SevenNet-l3i5 (machine-learned potential) predicts that Co₈Sb₃As [P4mm, No. 99] has a frequency of the lowest Γ-point optical mode (negative values denote imaginary frequencies) of -38.03 cm^-1.